[r²SCAN] NaSeSnSr (space group F-43m): net moment = 0.0 μB per atom
[r2SCAN+D4] AlMo3Si2ON8H3 (space group Cm), (010) surface: surface energy = 3.4 J/m²
[r²SCAN] Ge2Ir2Lu (space group P4/nmm): density = 13.43 g/cm³, energy above competing phases = 82 meV/atom, cohesive energy = 6.00 eV/atom, states at Fermi level = 0.43 per eV per atom
[r²SCAN] BiNa3O4 (space group P2/c): bulk modulus = 69 GPa
[r²SCAN] CuLuSe3Zn (space group R3m): density = 6.66 g/cm³, energy above competing phases = 18 meV/atom, cohesive energy = 4.05 eV/atom
[HSE] Cd3MgS4 (space group P-43m): calculated least direct gap = 2.70 eV
[HSE] Ba3N6O6SrW3Zr (space group Cc): calculated band gap = 1.9 eV
[r2SCAN+rVV10] KCu4Sn2 (space group R-3m): energy of formation = -0.1 eV per atom
[r2SCAN+rVV10] Ga16Ni7PtS32 (space group Cm), (001) surface plane: surface energy = 0.1 J/m²
[r2SCAN+rVV10] CsScTe4 (space group P4/nbm), (001) surface plane: surface energy = 0.4 J/m²
[r²SCAN] AgAlTe4Zn2 (space group I-42m): shear modulus = 21 GPa, Young's modulus = 56 GPa
[r²SCAN] AlGaLi6O16 (space group C2/m): density = 3.14 g/cm³, energy above competing phases = 188 meV/atom, states at Fermi level = 0.29 per eV per atom